{"formula": "Sc4SeS5", "sg": "C2/m, monoclinic", "case": "Zr substituting for Sc (ZrSc), Wyckoff position 4i (0.18, 0, 0.12)", "xc": "HSE06 hybrid DFT", "(+1/0) CTL above the VBM [eV]": 0.97, "donor ionization energy (+1/0) [eV]": 0.02}